First-principles data

According to r²SCAN+rVV10//rev-vdW-DF2, the dissociation of adsorbed CH3OH into adsorbed CH2OH and H on C2H5-precovered Ru(10-15) (5.9 C2H5 per nm²) (1.35 nm² cell) (remark: the same calculation in rev-vdW-DF2 missed its lab check on clean surfaces' barriers; the layer rearranges into a higher form than its reference, and a lower one may exist; the layer rearranges into a lower form than its reference; the layer has a lower arrangement that the search missed; the barrier may be too high, as the path starts above the reactants' lowest state; the search may have missed a lower arrangement of the layer) has a reverse activation barrier from the separately adsorbed products of 1.17 eV.
At the DFT (r2SCAN) level, an In atom (bonded to 6 O; 3.44 Å from the defect) at an O vacancy holding two H (charge +2; as one H on metal and a hydroxyl; the missing O was bonded to 2 In and 1 Ga; nearest metals In at 2.0 Å, In at 2.1 Å, Ga at 2.8 Å, Ga at 3.0 Å and Ga at 3.4 Å) in amorphous In-Ga-Zn-O (In:Ga:Zn = 3:2:1) (remark: such values missed their lab check, which had only other elements; a learned potential made the glass; the sign means little, as η is near 1) shows a quadrupole coupling C_Q of ¹¹⁵In of -285 MHz and a field-gradient asymmetry η of 0.93.